{"compound": "Ca₂Al₃Ge", "space_group": "R3̄m, No. 166", "method": "r²SCAN+rVV10", "theoretical band gap [eV]": 0.00}
{"compound": "CuPt2Se4", "space_group": "P2/m", "method": "r²SCAN+rVV10", "density [g cm⁻³]": 8.96, "decomposition energy (negative if stable) [meV/atom]": 18, "atomization energy per atom [eV per atom]": 4.25}